crystal & case & method & remark & result \\
\hline
dissociation of adsorbed CH3CH2OH into adsorbed CH3CHOH and H on Br-precovered Mo(110) (5.3 Br atoms per nm²) & slab area 1.12 × 10⁻¹⁴ cm² per cell & harmonic transition-state theory on optB88-vdW//rev-vdW-DF2 & the same calculation in rev-vdW-DF2 missed its lab check on clean surfaces' barriers; the layer rearranges into a higher form than its reference, and a lower one may exist; the barrier may be too high, as the path starts above the reactants' lowest state & log10 kf(200 °C) in s⁻¹ 3.0; log10 kf(300 °C) in s⁻¹ 4.5; log10 kf(400 °C) in s⁻¹ 5.5; log10 of the backward rate constant in site⁻¹ s⁻¹ at 300 °C and unit coverages 6.3 \\
CH3CH(CH3)NH2(ads) → CH3C(CH3)NH2(ads) + H(ads) on the Rh(111) surface & - & harmonic transition-state theory on r2SCAN+rVV10//rev-vdW-DF2 & the same calculation in rev-vdW-DF2 missed its lab check on barriers; the slab's lower magnetic state isn't used & log10 kf(200 °C) in s⁻¹ 6.0; log10 kf(300 °C) in s⁻¹ 7.2; log10 kf(400 °C) in s⁻¹ 8.0; log10 of the backward rate constant in site⁻¹ s⁻¹ at 300 °C and unit coverages 4.7; log10 γ at 300 °C, γ = reaction probability per gas-surface collision 0.0 \\
breakdown of CNH2 already adsorbed on ruthenium (10-15) into NH2* and adsorbed C & - & harmonic transition-state theory on rev-vdW-DF2 & this method missed its lab check on barriers & log10 kf(200 °C) in s⁻¹ 3.2; log10 kf(300 °C) in s⁻¹ 5.0; log10 kf(400 °C) in s⁻¹ 6.3; log10 of the backward rate constant in site⁻¹ s⁻¹ at 300 °C and unit coverages -1.2 \\